hafnium diboride (HfB2) [#191] / r2SCAN / bulk modulus from uniform scaling of the cell at fixed fractional coordinates 262 GPa